Computed values

With r2SCAN+U, we obtain for TaMoO<sub>5</sub> (C2/c, no. 15) a calculated density of 6.98 g/cm³ and a signed distance to the hull of all other phases (positive above) of 58 meV atom⁻¹.
Calculations on anti-Ruddlesden–Popper Ca4As2O (I4/mmm) with DD-r2SCANH with spin-orbit coupling yield an offset of the lowest direct gap above the band gap computed with DD-r²SCANH of 0.26 eV.
Calculations on Fe<sub>2</sub>MoO<sub>6</sub> (P4<sub>2</sub>/mnm, no. 136) with r2SCAN+U yield a calculated density of 5.26 g/cm³ and a signed distance to the hull of all other phases (positive above) of 43 meV atom⁻¹.
With r2SCAN+U, we obtain for Ni<sub>2</sub>ScNbO<sub>6</sub> (Pc, no. 7) a largest atom-resolved magnetic moment of 1.67 μ_B, a saturation magnetic polarisation J<sub>s</sub> of 0.00 T and an energy gain of the FM state over the most stable alternative spin configuration of -10 meV per magnetic atom.
With r2SCAN+rVV10, we obtain for SiSb<sub>4</sub> (P2<sub>1</sub>/m, no. 11) a magnetization M of 0.00 μB per atom.
Calculations on Y<sub>4</sub>B (Cmcm, no. 63) with r²SCAN (remark: the magnetic order is undecided) yield a largest atom-resolved magnetic moment of 0.46 μ_B, a saturation magnetic polarisation J<sub>s</sub> of 0.20 T, a magnitude of the spin polarization at the Fermi level of 3 % and an energy gain of the FM state over the most stable alternative spin configuration of 0.0 meV per magnetic atom.
Calculations on the (10-10) surface of Ca2VMoN4 (P63/mmc) with r²SCAN yield a work function φ of 2.67 eV.
With r2SCAN+U+rVV10, we obtain for FeNbO<sub>2</sub>F<sub>4</sub> (Pc, no. 7) a magnetization M of 0.00 μB per atom.
Calculations on LiV<sub>6</sub>OF<sub>23</sub> (P1, no. 1) with r2SCAN+U+rVV10 yield a calculated density of 3.38 g/cm³ and a signed distance to the hull of all other phases (positive above) of 34 meV atom⁻¹.
Calculations on LaRh2Pt5Al4 (I4/mmm) with r²SCAN yield an enthalpy of formation of -1.08 eV/atom.
With r²SCAN, we obtain for LiZn<sub>2</sub>ScS<sub>4</sub> (R3m, no. 160) an elastic shear modulus of 22 GPa and a Young's modulus of elasticity of 60 GPa.
With r²SCAN, we obtain for Ca<sub>2</sub>Gd<sub>2</sub>O<sub>5</sub> (Pbam, no. 55) a magnetization M of 0.00 μB per atom.
Calculations on Cr2CN (C2/m) (double counting: fixed, bands: r2scan, kelvin: 600) with r2SCAN+DMFT at 600 K with a fixed double counting yield a percentage of magnetic-ion-derived states at the poorer edge of the DMFT gap E<sub>g</sub>, reported as 0 if E<sub>g</sub> is zero or set by a wide band of 0.00 %.
With r2SCAN+U+rVV10, we obtain for BiCoGaO6 (P321) a computed bandgap energy of 0.72 eV.
In the lab, SrF2 (fluorite, Fm-3m) shows a surface energy of 0.356 J/m² (controlled cleavage). With r²SCAN, we obtain for the (201) surface plane of strontium fluoride (P4/nmm, no. 129) a specific surface energy of 0.56 J/m^2.
With r2SCAN+rVV10, we obtain for the (105) surface plane of Ni<sub>4</sub>Pd (I4/mmm, no. 139) a work function φ of 4.89 eV.
With r2SCAN+rVV10, we obtain for Be4P2S (R-3m) a calculated density of 2.19 g/cm³, a signed distance to the hull of all other phases (positive above) of 289 meV atom⁻¹, a cohesion energy of 3.97 eV/atom and a Fermi-level density of states of 0.17 per eV per atom.
With r2SCAN+U, we obtain for FeInO<sub>3</sub> (R3m, no. 160) a computed direct gap E<sub>g</sub>^dir of 2.00 eV.
With r2SCAN+U+rVV10, we obtain for Fe7Si3O10(OH)8 (P1) an elastic shear modulus of 30 GPa and a Young's modulus of elasticity of 80 GPa.
Calculations on MgNiO(BO<sub>3</sub>) (P2<sub>1</sub>/c, no. 14) with r2SCAN+U yield a cell volume per atom of 9.2 Å³ per atom.
With r2SCAN+U, we obtain for copper(II) stannate (Ibca, no. 73) a cell volume per atom of 11.6 Å³ per atom.
With r²SCAN, we obtain for YV5Co3 (Pmm2) an enthalpy of formation of -0.11 eV/atom.
With r2SCAN+rVV10, we obtain for ZnSnO (P3m1) a calculated density of 6.64 g/cm³, a signed distance to the hull of all other phases (positive above) of 130 meV atom⁻¹, a cohesion energy of 3.65 eV/atom and a Fermi-level density of states of 0.16 per eV per atom.
Calculations on LaMnSi2 (Cmcm) with r²SCAN yield a calculated density of 5.29 g/cm³, a signed distance to the hull of all other phases (positive above) of -2 meV atom⁻¹, a cohesion energy of 4.78 eV/atom and a Fermi-level density of states of 0.38 per eV per atom.